DFT results

[MoO2(OH)2(H2O)](aq) + C3H4O4(aq) = [MoO2(C3H3O4)(OH)(H2O)](aq) + H2O, ligand, in any protonation state: malonate / ωB97M-V/SMD//B3LYP-D4 with no outer waters (remark: not checked against measurements, and ωB97M-V/SMD's mean absolute error on binding constants is 8.1 log units) / base-10 logarithm of the equilibrium constant at 25 °C: 0.1 / standard reaction free energy ΔG° at 25 °C: -0.7 kJ mol⁻¹
reaction of [SbCl2(OH)(H2O)] with H⁺ and Cl⁻ in water to give [SbCl3(H2O)] and H2O / PBE0-D3(BJ)/SMD//B3LYP-D4 with 12 explicit outer waters (remark: not checked against measurements, and ωB97M-V/SMD's mean absolute error on binding constants is 1.8 log units) / base-10 logarithm of the equilibrium constant at 25 °C: -3.3
binding of neutral C3H7NO2 to [Ti(OH)4(H2O)2] in water yielding [Ti(C3H6NO2)(OH)3(H2O)] and 2 H2O, ligand, in any protonation state: L-alaninate / ωB97M-V/SMD//B3LYP-D4 with 12 explicit outer waters (remark: not checked against measurements, and ωB97M-V/SMD's mean absolute error on binding constants is 1.8 log units) / base-10 logarithm of the equilibrium constant at 25 °C: 5.6 / standard reaction free energy ΔG° at 25 °C: -32.2 kJ mol⁻¹
[WO2F2(H2O)2](aq) + HF(aq) = [WOF3(OH)(H2O)](aq) + H2O / ωB97M-V/SMD//B3LYP-D4 with 12 explicit outer waters plus a DLPNO-CCSD(T) correction found without them (remark: not checked against measurements, and ωB97M-V/SMD's mean absolute error on binding constants is 1.8 log units) / base-10 logarithm of the equilibrium constant at 25 °C: -4.6